Computed values

electron-impact fragmentation of Ru(CO)2(NH3) gas into the anion Ru(CO)2⁻ and the cation NH3⁺ by B2GP-PLYP-D3(BJ)//ωB97X-D3(BJ) (remark: not checked against measurements) → thermodynamic energy threshold E_thr at 0 K 10.22 eV
the gas-phase dissociative ionization e⁻ + SiMe3(tBu) → SiMe2(tBu)⁺ + CH3 + 2 e⁻ by ωB97M-V//ωB97X-D3(BJ) (remark: not checked against measurements) → thermodynamic energy threshold E_thr at 0 K 9.93 eV